[GGA-PBEsol] CrFeCoNi in Pmm2: crystallographic density D_x = 8.912 g/cm^3, average nearest-neighbor distance ⟨d_NN⟩ = 2.411 Å, unit cell dimension a = 2.445 Å, unit-cell parameter b = 3.510 Å, c lattice constant = 4.894 Å, mean distance between the chromium site and the 12 closest atoms = 2.456 Å; vs measured: CrFeCoNi (fcc, Fm-3m): density 8.229 g/cm³ (polycrystal)
[rev-vdW-DF2] WTaS2Se2 in P3m1: crystallographic density D_x = 8.146 g/cm^3, average nearest-neighbor distance ⟨d_NN⟩ = 2.490 Å, unit cell dimension a = 3.310 Å, c lattice constant = 12.61 Å, mean distance between the tantalum site and the 6 closest atoms = 2.525 Å